{"compound": "bare W(110) vs. a-SiO₂ (4.1 OH/nm²)", "system": "initial uptake of tris(dimethylamino)silane after the inhibitor (dimethylamino)trimethylsilane (100 Pa; a full layer wherever it stays), precursor partial pressure 10 Pa", "method": "transition-state theory on optB88-vdW//r2SCAN+rVV10 (no better than guessing on published processes)", "remark": "r2SCAN+rVV10 missed its lab check on sticking probabilities; first steps on ideal surfaces, not a film's selectivity; one patch of a glass that a learned potential made; the limits are for a further step that takes 1 s or no time; the slab has a lower form; this approach missed its lab check on selectivity; uptake on SiO2 is rough; uptake on W(110) may be too high", "lower limit of log10 of the uptake rate on W(110) over that on SiO2 (150 °C)": -5.0, "lower limit of log10 of the uptake rate on W(110) over that on SiO2 (250 °C)": -6.6, "upper limit of log10 of the uptake rate on W(110) over that on SiO2 (150 °C)": 4.5, "upper limit of log10 of the uptake rate on W(110) over that on SiO2 (250 °C)": 3.5}